First-principles data

- Pt2Pd5Al (Pbam): DFT (r2SCAN) DOS within ~0.4 eV of EF 0.985 states/eV per atom
- Pt3Ag2 (R-3m): DFT-PBEsol formation enthalpy -0.02 eV/atom
- cubic indium arsenide (F4̄3m), B substituting for In, dopant: B, 3.7%: DFT (r2SCAN) a-axis lattice constant 6.061 Å, mean dopant-site bond length (CN = 4) 2.205 Å, relative change in volume per atom -2.309 %
- (112̄0) AlCoRhRu surface (P3m1), thickness t = 6.8 Å: hybrid DFT (HSE06) DOS within ~0.2 eV of EF 0.342 states/eV per atom, spin polarization around the Fermi energy 5.48 %, largest single-site spin moment (m_max) 2.348 μB
- As₂Co₂Mn (P3̄m1): DFT-PBEsol net magnetic moment μ 0.48 μB per atom
- Ir₄Mg₃Zr (P4/mmm), neutral vacancy on the Zr sublattice, 32-atom supercell: DFT (r2SCAN) DOS within ~0.4 eV of EF 0.496 states/eV per atom
- (100) Au₂Se₄SiSr surface (I222), thickness t = 13.1 Å: HISS computed smallest valence-to-conduction band gap at the same k-point 2.910 eV
- GaHf₂Zn₃ (Fmmm), Mg substituting for Zn (site 2 of 2), 1/18 substitution: DFT (LDA) (remark: doubtful: it includes the strain energy of another functional's geometry) energy of substitution 1.12 eV